DFT results

At the PBEsol level, AlCu2InO4 (P2/m) (uniaxial [010] strain of -0.75%) shows a volume of 11.7 Å3/atom.

At the HSE06 level, CuIn2O6Sn (P-6m2) (with the lattice vectors of CdIn2SnO6) shows a maximum spin magnetic moment on a single atom of 0.836 μB.

At the PBEsol level, KLaNBr (R3m) (+0.8% biaxial strain in the (11-20) plane) shows a calculated min. direct gap of 2.532 eV.

According to PBE, AlGa3Sb4 (R3m) (shear strain of +2.25% between the [0001] and [1-100] directions) has a strain energy of 1.209 meV/atom and a σ_shear of 0.576 GPa.

At the HSE06@PBE level, ZrMo2O8 (C2/c) (-3% biaxial strain in the (010) plane) shows a calculated band-gap energy of 4.66 eV.

According to PBEsol, HfO6Sr2Ti (Amm2) (under biaxial strain of -2.4% in the (010) plane) has an electron effective mass of 1.34 m_0.

According to LDA, MnSe (I-4m2) (under biaxial strain of -1% in the (110) plane) (remark: doubtful) has a calculated band-gap energy of 0.38 eV. In experiments on unstrained MnSe (NaCl type, Fm-3m), the band gap is 2.5 eV.

According to GW (G0W0@PBE), rutile TiO2 (P42/mnm) (+1.5% uniaxial strain along [110]) has a calculated min. direct gap of 3.257 eV. In the lab, unstrained TiO2 (rutile, P42/mnm) shows a smallest direct gap of 3.2 eV.

At the PBE+U level, LuO7Sr2V2 (I4mm) shows a magnetization M of 0.00 μB/atom.

According to rSCAN, cubic ITl (remark: doubtful: it includes the strain energy of another functional's geometry) has a relative energy vs. the Cmcm polymorph of 22.06 meV/atom.

According to PBE+U, CuGdSe3Sr (Pnma) has a maximum spin magnetic moment on a single atom of 6.870 μB.

At the WC+SOC level, YSc2InN4 (P2/m) shows an electron effective mass of 0.28 m_0.